| Crystal | Case | Method | Remark | Al 2p3/2 core-level shift with respect to the substrate line [eV] |
|---|---|---|---|---|
| α-Al2O3 (0001) (hydroxylated, bridging OH: 15.3 nm⁻²) | Al atom (in C3H7AlO; bonded to O, and to 3 O of the surface) of the adsorbed product of the step O-H* + O-AlMe(OiPr)* → (O)2Al(OiPr)* + CH4 (earlier: AlMe2(OiPr) monomer binds at O-H and loses Me as CH4), adsorption density 0.73 nm⁻² | PBEsol ΔSCF on r2SCAN+rVV10 geometries | its lab check passed, but had no case like this; the product may have lower forms | -0.08 |